{"formula": "tetragonal WZn2MgAs4", "sg": "I-42m", "xc": "PET-OMat-S (machine-learned potential)", "formation enthalpy [eV per atom]": 0.01}
{"formula": "orthorhombic Hg4MgSTe4", "sg": "Imm2", "xc": "DFT (r2SCAN)", "formation enthalpy [eV per atom]": -0.40}
{"formula": "cubic PdRuHf2", "sg": "Fm-3m", "xc": "RPA@r2SCAN", "formation enthalpy [eV per atom]": -0.65}
{"formula": "orthorhombic AgAuCaSiGe", "sg": "C2221", "xc": "DFT (PBEsol)", "formation enthalpy [eV per atom]": -0.44}